hydroxylated m-ZrO2(-111) surface (4.5 bridging OH/nm²), MoO2Cl2 adsorbed on a full inhibitor layer of acetylacetone (enol) (bound by Hacac + OH* → C5H7O2* + H2O; 3.0 per nm²), less one molecule per cell,, 1.33 nm² supercell; r2SCAN+rVV10 (remark: not checked against measurements; the reference layer relaxed to a lower form); molecular adsorption energy, E(surface + molecule) − E(surface) − E(molecule): -1.39 eV
amorphous SiO2 surface with 4.1 OH groups per nm², gain peak (mostly the bend of OH bonded to Si) in the infrared difference spectrum (after less before, reacting groups only, field normal to the surface, 20 cm-1 line width) of the step O-SiHCl2* + H2O → O-SiHCl(OH)* + HCl (earlier: SiHCl3 binds at O-H and loses Cl as HCl), cell area 1.5 nm²; r2SCAN+rVV10 (remark: not checked against measurements; one small patch, and a learned potential made the glass; the product may have lower forms); IR intensity gain per cell, expressed as a single line of equal peak height: 50 km/mol